We ran GGA-PBEsol on rhombohedral TaNb3V6Al2 [R3m, rhombohedral] and found that its calculated electronic band gap is 0.00 eV.
We ran vdW-DF-C09 on SrZn3O4 [Pm-3m] and found that its formation energy per atom is -1.69 eV/atom.